DFT results

Within PBEsol on HSE06 geometries, chromium substituting for boron in cubic BN (charge -1, spin 2, about Cs symmetry, nucleus: B with 4 N at 1.51 to 1.58 Å, 2.61 Å from the atom with the most spin, mean of 2 alike) is found to have a ¹¹B Fermi contact term A_iso of 4.41 MHz, a dipolar hyperfine coupling T of ¹¹B (A∥ = a_iso + 2T) of 1.08 MHz, a ¹¹B nuclear quadrupole coupling eQV_zz/h of -0.38 MHz and an atomic spin population (Voronoi partitioning) of 0.027 electrons.